{"formula": "RbTlTe", "sg": "Pnma", "case": "(010) surface, 10.2 Å film", "xc": "BLYP+D3(BJ)", "electron affinity (EA) [eV]": 1.91}
{"formula": "InAs", "case": "thin film exposing the (110) face, roughly 11 angstroms thick", "xc": "HSE06@PBE", "electron affinity (EA) [eV]": 4.13}
{"formula": "trigonal ordered Ge0.75Si0.25", "sg": "No. 156", "case": "(11-20) face, 9.9-Å-thick slab passivated with hydrogen", "xc": "GGA-PBE", "electron affinity (EA) [eV]": 3.38}
{"formula": "SnGe2SeTe2", "sg": "P3m1", "case": "(11-20) surface, 6.3 Å film", "xc": "GGA-PBEsol", "electron affinity (EA) [eV]": 4.29}
{"formula": "trigonal B2NP", "sg": "No. 156", "case": "(11-20) face, slab thickness = 4.3 Å", "xc": "revPBE", "electron affinity (EA) [eV]": 5.02}
{"formula": "trigonal AlGa2P3", "sg": "No. 156", "case": "(11-20) face, slab thickness = 5.8 Å", "xc": "LDA", "electron affinity (EA) [eV]": 5.22}
{"formula": "trigonal ordered In0.5Ga0.5AlO3", "sg": "No. 164", "case": "(10-10) face, slab thickness = 8.2 Å", "xc": "GGA-PBE", "electron affinity (EA) [eV]": 4.30}
{"formula": "zinc-blende AlAs", "case": "(110) face, slab thickness = 8.1 Å", "experiment": "AlAs (zincblende, F-43m): electron affinity = 3.5 eV (298 K)", "xc": "GGA-PBEsol", "electron affinity (EA) [eV]": 4.34}
{"formula": "monoclinic NbAlO4", "case": "(100) face, slab thickness = 5.8 Å", "xc": "GGA-PBEsol", "electron affinity (EA) [eV]": 3.89}
{"formula": "cubic AgBa2Sb", "sg": "No. 225", "case": "(110) face, slab thickness = 11.6 Å", "xc": "PBE0@PBE", "electron affinity (EA) [eV]": 2.17}
{"formula": "InScYN3", "case": "thin film exposing the (110) face, roughly 10 angstroms thick", "xc": "GGA-PBE", "electron affinity (EA) [eV]": 3.00}
{"formula": "Sn2SSe", "sg": "Pmc21", "case": "sheet, 2 layers", "xc": "LDA", "remark": "doubtful", "electron affinity (EA) [eV]": 3.86}
{"formula": "CuPt-ordered In0.5Al0.5P", "sg": "No. 160", "case": "(11-20) face, slab thickness = 6.0 Å", "xc": "GGA-PBE", "electron affinity (EA) [eV]": 5.00}
{"formula": "BaSrCl4", "sg": "P4/mmm", "case": "(101) surface, 8.2 Å film", "xc": "r²SCAN", "electron affinity (EA) [eV]": 1.46}
{"formula": "monoclinic AlBNAs", "sg": "No. 8", "case": "(010) face, slab thickness = 6.6 Å", "xc": "LDA", "electron affinity (EA) [eV]": 4.30}
{"formula": "In3GaSb4", "sg": "Cm", "case": "(010) surface, 6.9 Å film", "xc": "GGA-PBE", "electron affinity (EA) [eV]": 4.35}